Simulation summary

Crystal & Case & Theory & Average nearest-neighbor distance [Å] & Thickness between the outermost atoms [Å] & Shortest Pt nearest-neighbour distance [Å] & Maximum distance from Pt to its first-shell neighbors [Å] \\
\hline
platinum diselenide & atomically thin sheet, biaxial in-plane strain ε = +1.5% & GGA-PBEsol & 2.511 & 2.535 & 2.511 & 2.511 \\